formula, case, method, mean bond length from Ce to the ligand's phosphoryl O [Å], mean bond length from Ce to water [Å], number of hydrogen bonds donated to the outer waters, number of hydrogen bonds accepted from the outer waters
[Ce(H₂PO₄)(H₂O)₈]3+ (solvent: water), "tricapped trigonal prismatic, singlet, ligand bound by 1 phosphoryl O, protonated at phosphoryl O ×2; ligand, in any protonation state: phosphate", B3LYP-D4/C-PCM with 12 explicit outer waters, 2.162, 2.500, 14, 3